First-principles data

* B1 MgO, Ag<sub>Mg</sub> center, charge 0, spin 1/2, about D4h symmetry, nucleus: Mg with 6 O at 2.09 to 2.13 Å, 2.99 Å from the atom with the most spin, mean of 8 alike: PBEsol on HSE06 geometries magnesium-25 quadrupole coupling constant eQV_zz/h 1.58 MHz, Voronoi spin population of the atom -0.002 electrons